{"compound": "Cd1 K4 Sn2 Zn1", "space_group": "#12", "system": "C2/m site ordering, fraction of unlike pairs = 33%", "method": "PBE0", "theoretical energy band gap [eV]": 1.0}
{"compound": "InAl3P3Sb", "space_group": "Pmm2", "method": "PET-MAD-S 1.6 (machine-learned potential)", "bulk modulus B [GPa]": 67}
{"compound": "S2 Se1 Te1 W2", "space_group": "#156", "system": "-3% (0001) biaxial strain", "method": "r2SCAN+D3(BJ)", "cell parameter a [Å]": 3.188, "unit cell dimension c [Å]": 13.11, "density [g/cc]": 9.189, "average nearest-neighbor distance ⟨d_NN⟩ [Å]": 2.467, "shortest Te nearest-neighbour distance [Å]": 2.695, "distance from tellurium to the furthest atom in its first coordination sphere [Å]": 2.695}
{"compound": "In1 O3 Sn1", "space_group": "#162", "method": "PBEsol", "Debye temperature from elastic constants [K]": 296.8}